Calculated properties

- CaGaC₃ (space group P6/mmm): DFT-r2SCAN average volume per atom 13.9 A^3/atom
- Y₅Pd₂Pb (space group I4/mcm): DFT-r2SCAN calculated band-gap energy 0.00 eV
- NaYTe₂ (space group R-3m): r²SCAN+rVV10 magnetic moment 0.00 Bohr magnetons per atom
- Li₇Mg₂Ga₇O₁₆ (space group P2/m): DFT-PBEsol calculated band-gap energy 3.72 eV
- AgTe₂I (space group P2₁/c): r²SCAN+rVV10 calculated band-gap energy 1.23 eV
- CsIr₂Sb₂(001) (space group I4/mmm), another termination: DFT-r2SCAN specific surface energy 0.45 J/m2
- ThSF₂ (space group Cmcm): DFT-r2SCAN ρ 7.54 g/cm³, energy relative to competing phases 31 meV/atom, cohesive energy Ec 6.30 eV per atom
- Ga₅Al(BO₃)₆ (space group P-3): DFT-r2SCAN shear elastic modulus 122 GPa, modulus of elasticity 309 GPa
- Sr₃PO₄N (space group Fmm2), compare: mixture: DFT-PBE equilibrium volume V0 (GGA-PBE) 14.70 A^3/atom, ΔEf (PBE) -2.420 eV per atom
- HfTaAl6 (space group P4/mmm): DFT-r2SCAN ΔHf -0.40 eV per atom
- CuRh₃Te₆ (space group R-3): DFT-r2SCAN ΔHf -0.38 eV per atom
- BaAlGe(10-11) (space group P-6m2): DFT-PBE specific surface energy 0.53 J/m2
- Si, doped with 10^19.43 cm⁻³ Ga, grown at 650 °C: VASP (PBEsol) (remark: an upper limit) log10 of the compensating charge density in e/cm³ 12
- ordered Mg₀.₂₅Cd₀.₇₅S (space group P-43m): the study of doping limits (r²SCAN, against HSE06's band edges) p-type pinning energy relative to the VBM 0.89 eV, n-type doping limit below the conduction band minimum 0.07 eV, doping limit (lesser of n-type and p-type) 0.07 eV
- CsTlGe₂Cl₆ (space group R3): DFT-HSE06 calculated band-gap energy 3.75 eV
- ScTaN₂ (space group P6₃/mmc): DFT-HSE06 calculated band-gap energy 0.16 eV